Calculated properties

When C8H3ClO3 (P-1) is calculated with r²SCAN+rVV10, the electron effective mass mn* (density of states) is 8.7 m_e, the effective DOS Nc (T = 300 K) is 6.5e+20 cm⁻³, the energy offset of the second conduction band from the first is 0.00 eV, the effective hole mass is 4.8 m_e, the density of states effective mass of holes is 6.6 m_e and the VB effective density of states at 300 K is 4.3e+20 cm⁻³.
We ran r²SCAN+rVV10 on La4N2Se3 (Pnma) and found that its electron effective mass mn* (density of states) is 1.6 m_e, its effective DOS Nc (T = 300 K) is 4.9e+19 cm⁻³, its energy offset of the second conduction band from the first is 0.00 eV, its effective hole mass is 0.84 m_e, its density of states effective mass of holes is 1.7 m_e and its VB effective density of states at 300 K is 5.4e+19 cm⁻³.
When K2BaMnV2O8 (P-3m1) is calculated with r²SCAN+U, the electron effective mass mn* (density of states) is 3.3 m_e, the effective DOS Nc (T = 300 K) is 1.5e+20 cm⁻³, the ΔE to next CB (same spin) is 0.00 eV, the separation between the spin-up and spin-down conduction band minima is 0.12 eV, the effective hole mass is 25 m_e and the density of states effective mass of holes is 17 m_e.
When NaMgHgSb (F-43m) is calculated with DFT (r2SCAN), the electron effective mass mn* (density of states) is 2.8 m_e, the effective DOS Nc (T = 300 K) is 1.2e+20 cm⁻³, the energy offset of the second conduction band from the first is 0.71 eV, the effective hole mass is 0.17 m_e, the density of states effective mass of holes is 1.2 m_e and the VB effective density of states at 300 K is 3.5e+19 cm⁻³.